InGaZnO4 in the amorphous phase, Zn atom (neighbours O at 1.94, 2.00, 2.03 and 2.09 Å; H at 1.72 Å; nearest metal Zn at 2.85 Å; 1.72 Å from the defect) at interstitial H (charge 0; as H on metal; nearest metals Zn at 1.7 Å, In at 2.1 Å, In at 2.7 Å, In at 3.1 Å and Ga at 3.3 Å) by LAK on r2SCAN geometries (remark: a learned potential made the glass; the structure isn't a minimum in HSE06; the isotropic part lacks core polarization; this form is never the stable one in HSE06) → isotropic ⁶⁷Zn hyperfine coupling -33.9 MHz, principal ⁶⁷Zn hyperfine value (smallest in size) -19.2 MHz, principal ⁶⁷Zn hyperfine value (middle in size) -32.2 MHz, principal ⁶⁷Zn hyperfine value (largest in size) -50.2 MHz